Calculated properties

When F on O's site in amorphous In-Ga-Zn oxide (In:Ga:Zn = 2:3:1) (at an O site originally bonded to Ga at 1.83 Å, In at 2.01 Å, In at 2.33 Å, Fermi level at the conduction band minimum, against ½F2 and ½O2) is calculated with HSE06 (relaxed in HSE06) (remark: a learned potential made the glass; not checked against measurements; one site in one model), the ΔEf (charge +1) is -0.57 eV. When the O-site Cl dopant in low-density a-InGaZnO₄ (5.24 g/cc) (at an O site originally bonded to Ga at 1.82 Å, In at 2.15 Å, In at 2.19 Å, Fermi level at the conduction band minimum, against ½Cl2 and ½O2) is calculated with r2SCAN meta-GGA (remark: a learned potential made the glass; not checked against measurements; one site in one model), the ΔEf (charge +1) is 1.09 eV. When Ru(PF₃)₄ on the Ru/Si-terminated CsCl-type RuSi(110) surface is calculated with rev-vdW-DF2 (remark: this method missed its lab check), the formation energy w.r.t. Ru(s) + HF(g) + PH₃(g) + H₂(g) is -8.91 eV. We ran RPBE//rev-vdW-DF2 on atomic N adsorbed on Rh(111) precovered with 4.0 NH per nm² (1.01 nm² cell) (remark: the same calculation in rev-vdW-DF2 missed its lab check on clean surfaces) and found that its formation energy with NH₃(g) and H₂(g) as reference states is 0.85 eV and its change in E_ads with respect to the pristine surface (positive = less strongly bound) is 0.08 eV. We ran optB88-vdW//rev-vdW-DF2 on OH adsorbed on Ni-terminated δ-Ni2Si(100) (axes b < a < c) (remark: the same calculation in rev-vdW-DF2 missed its lab check) and found that its formation energy with H₂O(g) and H₂(g) as reference states is -0.70 eV. When CH₃CHCH₃ adsorbed on the (110) facet of Al₃Ti with Al as the terminating layer is calculated with r²SCAN+rVV10//rev-vdW-DF2 (remark: the same calculation in rev-vdW-DF2 missed its lab check), the formation energy with CH₄(g) and H₂(g) as reference states is 2.03 eV. When the cyclo[CCHCH₂CH(O)CHCH] surface species on ruthenium (101̄5) is calculated with r²SCAN+rVV10//rev-vdW-DF2 (remark: the same calculation in rev-vdW-DF2 missed its lab check), the formation energy taking H₂O(g), CH₄(g) and H₂(g) as reference states is 5.46 eV. We ran RPBE//rev-vdW-DF2 on SiH3 adsorbed on Mo(110) precovered with 10.7 Si per nm² (1.12 nm² cell) (remark: the same calculation in rev-vdW-DF2 missed its lab check on clean surfaces) and found that its formation energy with SiH₄(g) and H₂(g) as reference states is -0.43 eV and its change in E_ads with respect to the pristine surface (positive = less strongly bound) is 1.17 eV. When atomic H adsorbed on Si-terminated tetragonal MoSi2(112) precovered with 19.4 Mo per nm² (1.24 nm² cell) is calculated with RPBE//rev-vdW-DF2 (remark: the same calculation in rev-vdW-DF2 missed its lab check on clean surfaces; an adsorbed state may be short-lived), the H₂(g)-referenced formation energy is -0.58 eV and the change in E_ads with respect to the pristine surface (positive = less strongly bound) is -0.11 eV. When W(OH)F₄ on W(110) is calculated with rev-vdW-DF2 (remark: this method missed its lab check), the formation energy w.r.t. W(s) + HF(g) + H₂O(g) + H₂(g) is -4.86 eV. We ran rev-vdW-DF2 on SiCl₂OC(CH₃)(CHC(CH₃)(O)) adsorbate on the Si-terminated (111) surface of NiSi₂ (remark: this method missed its lab check) and found that its E_form relative to CH₄, H₂O, SiH₄, HCl and H₂ gases is 1.17 eV. When CH₂CHC on Ni(111) is calculated with rev-vdW-DF2 (remark: this method missed its lab check), the formation energy with CH₄(g) and H₂(g) as reference states is 3.11 eV. When N on O's site in amorphous In-Ga-Zn oxide (In:Ga:Zn = 3:2:1) (at an O site originally bonded to Ga at 1.88 Å, Zn at 2.15 Å, In at 2.17 Å, Ga at 2.25 Å, Fermi level at the conduction band minimum, against ½N2 and ½O2) is calculated with HSE06 hybrid DFT (remark: a learned potential made the glass; not checked against measurements, and a related check on crystals missed; one site in one model), the ΔEf (charge +1) is 5.75 eV and the ΔEf (charge -1) is 3.35 eV. When CHNH adsorbed on the TiSi₂ (131) facet terminated by silicon and titanium (C54 structure, a axis shortest, c axis longest) is calculated with RPBE//rev-vdW-DF2 (remark: the same calculation in rev-vdW-DF2 missed its lab check), the formation energy taking CH₄(g), NH₃(g) and H₂(g) as reference states is 1.34 eV. We ran RPBE//rev-vdW-DF2 on CH₃N(C)CHCH₂ on the mixed aluminum/cobalt-terminated CoAl (110) surface (remark: the same calculation in rev-vdW-DF2 missed its lab check) and found that its formation energy taking CH₄(g), NH₃(g) and H₂(g) as reference states is 5.23 eV. When SiHF adsorbed on Si-terminated ZrSi2(021) (axes c < a < b) is calculated with optB88-vdW//rev-vdW-DF2 (remark: the same calculation in rev-vdW-DF2 missed its lab check), the formation energy taking HF(g), SiH₄(g) and H₂(g) as reference states is -1.87 eV.